Y2W3O12 in P-1, compare: structure by LDA against the same structure relaxed again -> LDA energy above the lower-energy polymorph in the trial report 62 meV per atom